DFT results

Compound & Symmetry & Case & measured & Functional & Result \\
\hline
monoclinic CoF₆Fe & #14 & - & - & PBE+U & V/N 13.8 Å3/atom \\
LaMnSiO & P4/nmm & - & - & r²SCAN & V/N 18.5 Å3/atom \\
tetragonal zinc molybdate & #82 & - & ZnMoO4 (wolframite, P2/c): band gap 3.22 eV & HSE06 & calculated Eg (direct) 6.04 eV \\
tetragonal Cs₂F₄Mg & #139 & - & - & G₀W₀@r2SCAN & minimum direct gap from r²SCAN-based G₀W₀ 10.54 eV; direct QP gap minus fundamental QP gap (G_0W_0 from r2SCAN) 0.18 eV \\
cubic AlPZn₄ & #216 & - & - & LDA & net spin moment 0.00 μ_B/atom \\
BaCu2S2 & I4/mmm & - & BaCu2S2 (α, Pnma): band gap 2.3 eV & HSEsol & calculated Eg (direct) 1.31 eV; crystallographic density Dx 5.87 g/cm^3 \\
rhombohedral MnNaSe₄V₂ & #166 & - & - & r²SCAN & max. atomic moment 4.33 Bohr magnetons; volume magnetization μ0M 0.00 T; absolute value of the spin polarization at EF 100 %; magnetic energy difference ΔE = E_other − EFM (lowest-energy other order) -56 meV per magnetic atom \\
triclinic K₆Mn₂Mo₅O₂₀ & #1 & - & - & r2SCAN+U & ΔEf -2.11 eV atom⁻¹ \\
tetragonal F₁₁Mn₂Rb₇ & #139 & - & - & r²SCAN & net spin moment 0.00 μ_B/atom \\
rhombohedral CoO₄Ra₃ & #167 & - & - & r²SCAN & ΔEf -2.27 eV atom⁻¹ \\
monoclinic Au₂Br₆ClRb & #9 & ISPIN = 1 & - & r2SCAN+rVV10 & V/N 31.1 Å3/atom \\
HgHCl & P4/nmm & - & - & HSE06 & calculated VBM–CBM gap 5.20 eV \\